First-principles data

When interstitial O in the Pt(111) subsurface (oxygen overlayer of 14.8 atoms/nm² (7 per cell), most loosely bound atom at its most stable interstitial site 2.15–4.3 Å deep, others left adsorbed) is calculated with RPBE on rescaled rev-vdW-DF2 geometries (remark: the same calculation in rev-vdW-DF2 missed its lab check on pure metals; metastable, as a structure with a displaced host atom lies lower; reference state: metastable, as a structure with a displaced host atom lies over 1 eV lower), the relative energy (on-surface oxygen taken as zero) is 0.21 eV.
When a shorted metal-ferroelectric-metal structure of Pca2_1 Hf₀.₅Zr₀.₅O₂(001) with W(110) as top and bottom electrodes (8 cation planes thick, ordered alloy, bcc W strained to fit the film, abrupt single-domain model, polarization counted from cubic fluorite, with Sr in place of all the outermost cations and 1 O removed for each outermost cation at its top interface, polarized toward the top interface) is calculated with r2SCAN+rVV10 (remark: the same calculation in HSE06 missed its lab check; the film became distorted at an interface), the EC − EF at the interface that the polarisation points away from is 1.89 eV, the electron Schottky barrier height with polarization pointing toward the interface is 2.55 eV, the hole Schottky barrier height with polarization pointing away from the interface is 2.75 eV and the depth of the valence-band maximum below the electrode Fermi level (P toward the interface) is 2.10 eV.
We ran transition-state theory with Eckart tunneling on ωB97M-V//ωB97X-D3(BJ) on the gas-phase reaction CpRh(C4H6) + CH₃SH → Rh(CH₂CHCHCH₂)(CH₃S) + C5H6 (remark: this method missed its lab check on rates; part of the path wasn't followed, so the barrier may be higher) and found that its common logarithm of the high-pressure limiting rate coefficient in cm³ molecule⁻¹ s⁻¹ at 100 °C is -29.3, its common logarithm of the high-pressure limiting rate coefficient in cm³ molecule⁻¹ s⁻¹ at 200 °C is -26.2, its common logarithm of the high-pressure limiting rate coefficient in cm³ molecule⁻¹ s⁻¹ at 300 °C is -24.1 and its common logarithm of the high-pressure limiting rate coefficient in cm³ molecule⁻¹ s⁻¹ at 400 °C is -22.7.
We ran HSE06 on r2SCAN geometries on an O atom (bonded to 1 In, 1 Ga and 1 Zn; 3.76 Å from the defect) at an O vacancy holding one H (charge +1; as H on metal; the missing O was bonded to 1 In, 2 Ga and 1 Zn; nearest metals Ga at 2.0 Å, Zn at 2.1 Å, In at 2.3 Å, Ga at 2.4 Å and Ga at 3.4 Å) in non-crystalline In–Ga–Zn oxide with [In]:[Ga]:[Zn] = 2:3:1 (remark: such values missed their lab check; a learned potential made the glass; includes a lasting rearrangement of the glass) and found that its C_Q (e²qQ/h) of ¹⁷O is 4.93 MHz.
We ran HSE06 ΔSCF on an added F atom (bonded to 2 Si at 1.67 to 2.03 Å with an angle of 146°; 0.3 Å into the amorphous Si4O5N2 from the interface) at an O vacancy with added F (charge +1; 0.3 Å into the amorphous Si4O5N2 from the interface) in a stack of Si₄O₅N₂-on-silicon system with (001) substrate orientation (remark: atoms' shifts narrowly missed their lab check; one small model of the interface) and found that its F 1s BE (vs. Si VBM, calibrated to one measured peak) is 687.43 eV.
When the decomposition of surface-bound HCO to surface-bound CH and oxygen adatom on Rh(100) is calculated with rev-vdW-DF2 (remark: this method missed its lab check), the activation energy (Ea) relative to the adsorbed reactant state is 1.05 eV.
We ran harmonic transition-state theory on optB88-vdW//rev-vdW-DF2 on the reaction Mo((CH₃)₃CN)2Cl₂* → Mo((CH₃)₃CN)2Cl* + Cl* on Mo(110) precovered with 14.3 Al per nm² (supercell area of 1.75 nm²) (remark: the same calculation in rev-vdW-DF2 missed its lab check on clean surfaces' barriers; may be too fast, as any rise to the separated fragments isn't counted) and found that its log10 of the reactive sticking coefficient at 300 °C is 0.0.
We ran r²SCAN on silicon on the phosphorus sublattice at the P-core 90° Shockley partial dislocation in InP (indium monophosphide) (space group F4̄3m, no. 216) (Burgers vector 1/6⟨112⟩, line along ⟨110⟩, glide plane (111), core structure: glide set, with the double-period reconstruction, one defect per 16.7 Å of line) and found that its distance between silicon and its closest atom in the bulk, charge -1 is 2.53 Å and its q_Löwdin(Si), bulk, defect charge -1 is -0.29 e.